Ti<sub>3</sub>Co<sub>4</sub>Cu [R-3m], neutral Cu<sub>Ti</sub> center (8-fold site), 32-atom supercell by LDA -> mean density of states in a window of roughly ±0.4 eV centred on E<sub>F</sub> 0.678 states/eV per atom
Au4In2Sb [P21/m] by HSE06 -> mean density of states in a window of roughly ±0.4 eV centred on E<sub>F</sub> 0.352 states/eV per atom
Ag5Cu [P4/mmm], neutral Ag vacancy (site 3 of 3), 24-atom cell by HSEsol -> mean density of states in a window of roughly ±0.4 eV centred on E<sub>F</sub> 0.234 states/eV per atom
Mg<sub>3</sub>Ni<sub>2</sub>Ga [Fd-3m] by HSE06 -> mean density of states in a window of roughly ±0.4 eV centred on E<sub>F</sub> 0.336 states/eV per atom
SrSiS<sub>3</sub> [Pm-3m] by MS2 -> mean density of states in a window of roughly ±0.4 eV centred on E<sub>F</sub> 0.370 states/eV per atom
Sr2Zn3Al4Si [P-4m2], neutral Al interstitial, 30-atom cell by r2SCAN -> mean density of states in a window of roughly ±0.4 eV centred on E<sub>F</sub> 0.296 states/eV per atom
Ta<sub>3</sub>Ag<sub>2</sub> [Fmmm] by PBEsol (remark: doubtful: it relaxed to a cell whose proportions differ from the given one's by over 8%) -> mean density of states in a window of roughly ±0.4 eV centred on E<sub>F</sub> 0.588 states/eV per atom, G<sub>VRH</sub> 72.55 GPa, VRH-averaged elastic modulus E 192.0 GPa, elastic tensor component C<sub>11</sub> 245.7 GPa, elastic tensor component C<sub>12</sub> 170.2 GPa, elastic tensor component C<sub>13</sub> 137.1 GPa
Hf3Fe8Ga [Cm], neutral Ga-on-Fe antisite (site 4 of 4), 36-atom cell by r2SCAN -> mean density of states in a window of roughly ±0.4 eV centred on E<sub>F</sub> 0.560 states/eV per atom, degree of spin polarisation around E<sub>F</sub> -19.22 %, net spin magnetic moment per cell 44.39 μB, maximum atom-resolved spin moment 2.455 μB
La<sub>3</sub>InGa [Fmmm] by OFR2 -> mean density of states in a window of roughly ±0.4 eV centred on E<sub>F</sub> 0.919 states/eV per atom
B2 ScPd, Ag<sub>Pd</sub> center, dopant: Ag, 6.25% by PBEsol -> mean density of states in a window of roughly ±0.4 eV centred on E<sub>F</sub> 0.721 states/eV per atom
Ti<sub>5</sub>In<sub>2</sub>N<sub>3</sub> [R-3m], Bi<sub>In</sub> center, on 1 of 8 sublattice sites by r²SCAN+D3(BJ) -> mean density of states in a window of roughly ±0.4 eV centred on E<sub>F</sub> 0.521 states/eV per atom
Nb<sub>2</sub>WMoSe<sub>8</sub> [P1] by r²SCAN+rVV10 -> mean density of states in a window of roughly ±0.4 eV centred on E<sub>F</sub> 0.482 states/eV per atom
W<sub>3</sub>MoC<sub>2</sub> [P2/m] by SOGGA -> mean density of states in a window of roughly ±0.4 eV centred on E<sub>F</sub> 0.514 states/eV per atom
Ti5InGa2 [I4/mcm], neutral In-on-Ti antisite (14-fold site), 32-atom cell by r2SCAN -> mean density of states in a window of roughly ±0.4 eV centred on E<sub>F</sub> 1.085 states/eV per atom
AlB2-type scandium diboride by LDA -> mean density of states in a window of roughly ±0.4 eV centred on E<sub>F</sub> 0.294 states/eV per atom
TiMoCu [P4/nmm] by PBEsol -> mean density of states in a window of roughly ±0.4 eV centred on E<sub>F</sub> 0.575 states/eV per atom
Y<sub>2</sub>Ir<sub>3</sub>Rh [R-3m], Au<sub>Rh</sub> center, on 1 of 4 sublattice sites by SCAN -> mean density of states in a window of roughly ±0.4 eV centred on E<sub>F</sub> 0.705 states/eV per atom
Sr2Rh4NiSb3 [P-4m2], neutral Sr-on-Rh antisite (site 3 of 3), 30-atom cell by HSE06 -> mean density of states in a window of roughly ±0.4 eV centred on E<sub>F</sub> 0.379 states/eV per atom, degree of spin polarisation around E<sub>F</sub> -18.74 %, maximum atom-resolved spin moment 1.021 μB
Sr2Au4AlSn3 [P-4m2], Ba substituting for Sr, 1 in 6 by r2SCAN -> mean density of states in a window of roughly ±0.4 eV centred on E<sub>F</sub> 0.368 states/eV per atom
L10 AuCu [P4/mmm], Mo<sub>Cu</sub> center, on 1 of 16 sublattice sites by HSE06 -> mean density of states in a window of roughly ±0.4 eV centred on E<sub>F</sub> 0.303 states/eV per atom
Co<sub>2</sub>AlSi<sub>2</sub> [P-3m1], Li<sub>Al</sub> center, dopant: Li, 11.1% by HSE06 -> mean density of states in a window of roughly ±0.4 eV centred on E<sub>F</sub> 0.280 states/eV per atom
Hf<sub>3</sub>Zr<sub>2</sub>S<sub>6</sub>Te<sub>4</sub> [P1], neutral Va<sub>Te</sub> center (site 3 of 4), 30-atom supercell by optB88-vdW -> mean density of states in a window of roughly ±0.4 eV centred on E<sub>F</sub> 0.395 states/eV per atom
YAu8Al2 [C2/m] by r2SCAN -> mean density of states in a window of roughly ±0.4 eV centred on E<sub>F</sub> 0.279 states/eV per atom
Cr2TaNbC4 [R-3m], W substituting for Nb, 1 in 4 by PBEsol -> mean density of states in a window of roughly ±0.4 eV centred on E<sub>F</sub> 0.589 states/eV per atom, degree of spin polarisation around E<sub>F</sub> 34.50 %, maximum atom-resolved spin moment 1.608 μB